DFT results

With MACE-MPA-0 (machine-learned potential), we obtain for neutral Liᵢ in Ba₃InS₄Cl in I4/mcm, no. 140 (36-atom cell, from the pure elements) a formation enthalpy of -0.47 eV.

With DFT-LDA, we obtain for neutral Nb_Ru in NbRu₂Fe in Fm-3m, no. 225 (32-atom cell, from the pure elements) (remark: doubtful: it includes the strain energy of another functional's geometry) a formation enthalpy of 0.15 eV.

With DFT-LDA, we obtain for neutral Zrᵢ in Zr₆Al₂P in P-62m, no. 189 (27-atom cell, from the pure elements) (remark: doubtful: it includes the strain energy of another functional's geometry) a formation enthalpy of 1.42 eV.

With r2SCAN+D4, we obtain for neutral Al_In (site 4 of 4) in In₄GaAl₂As₇ in R3m, no. 160 (42-atom cell, from the pure elements) a formation enthalpy of -0.58 eV.

With HSE, we obtain for a neutral As vacancy (site 2 of 3) in Ta5NbAs3P3 in P3m1 (36-atom cell, from the pure elements) (remark: doubtful: it includes the strain energy of another functional's geometry) a formation enthalpy of 4.31 eV.

Calculations on a neutral Si vacancy (site 2 of 2) in SnSi2Ge3 in P-4m2 (24-atom cell, from the pure elements) with HSE (remark: doubtful: it includes the strain energy of another functional's geometry) yield a formation enthalpy of 2.07 eV.

Calculations on neutral v_Pt (site 1 of 3) in Sr₂Pt₄AlSi₃ in P-4m2, no. 115 (30-atom cell, from the pure elements) with GGA-PBEsol yield a formation enthalpy of 1.91 eV.

With HSE, we obtain for neutral Oᵢ in epsilon carbide (Fe₃C) (24-atom cell, from the pure elements) (remark: doubtful: it includes the strain energy of another functional's geometry) a formation enthalpy of -1.00 eV.